[PBEsol ΔSCF on r2SCAN+rVV10 geometries] Ir(111), with a quarter layer of O in fcc hollows (2×2), surface Ir atom (bonded to 9 Ir, and to C of the adsorbate; 1.1 Å below the adsorbate-free surface's top heavy atom) beside intact adsorbed (1,3-cyclohexadiene)(methylcyclopentadienyl)iridium, coverage 0.98 per nm² (remark: its lab check passed, but had no case like this): core-level Ir 4f7/2 binding energy (from the Fermi level, calibrated to one measured line) = 60.49 eV, core-level Ir 4f7/2 binding-energy shift (relative to the substrate's own line) = -0.32 eV